InGa3Al2N6 (Cm); PET-OMat-S (machine-learned potential); θ$_{D}$ from elastic constants: 622.3 K
MoTaC$_{2}$ (#123); DFT-PBEsol; θ$_{D}$ from elastic constants: 641.4 K
MoCrAs4 (P2); PET-OMat-S (machine-learned potential); θ$_{D}$ from elastic constants: 375.8 K
Ga$_{2}$Sr (#191); DFT (LDA); θ$_{D}$ from elastic constants: 301.1 K
CdZnSe2 (P-4m2); Stillinger-Weber (force field); θ$_{D}$ from elastic constants: 261.2 K
In$_{3}$P$_{2}$As (#21); GFN1-xTB (tight binding); θ$_{D}$ from elastic constants: 230.4 K
wurtzite InP (#186); DFT-PBE; θ$_{D}$ from elastic constants: 291.1 K [measured: InP (cubic, F-43m): Debye temperature = 420 K (300 K)]
R8 Si; WC (remark: doubtful); θ$_{D}$ from elastic constants: 614.7 K [measured: Si (diamond type, Fd-3m): Debye temperature = 625 K]
Ga$_{5}$PAs$_{3}$Sb (#8); PET-MAD-S 1.6 (machine-learned potential); θ$_{D}$ from elastic constants: 322.5 K
MoVC$_{2}$ (#123), same cell size and shape as VNbC$_{2}$; DFT-PBEsol; θ$_{D}$ from elastic constants: 771.7 K
rock-salt InN (Fm-3m); MACE-MPA-0 (machine-learned potential); θ$_{D}$ from elastic constants: 475.9 K [measured: InN (P63mc): Debye temperature = 660 K (calorimetric, fit over narrow temperature range, heat capacity Debye fit)]
CaGe2 (I4/mmm); MACE-MPA-0 (machine-learned potential); θ$_{D}$ from elastic constants: 202.7 K
BiSrO$_{2}$Cl (#63); DFT-PBEsol; θ$_{D}$ from elastic constants: 202.4 K
ZnMg$_{7}$Se$_{8}$ (#65); DFT-PBEsol; θ$_{D}$ from elastic constants: 376.3 K
TiSrO$_{3}$ (#160); MACE-MPA-0+D3(BJ) (machine-learned potential); θ$_{D}$ from elastic constants: 559.7 K [measured: TiSrO3 (Pm-3m): Debye temperature = 490 K]
L10 ZnPt (#123); DFT-PBEsol; θ$_{D}$ from elastic constants: 304.0 K